DFT results

With DFT-PBEsol, we obtain for tetragonal Cu1 Ni2 Si1 Zn2 (space group No. 123) a modulus of rigidity of 46 GPa and an E of 127 GPa.
With r2SCAN+rVV10, we obtain for monoclinic lithium bichromate (space group No. 15) an average volume per atom of 12.6 Å^3/atom.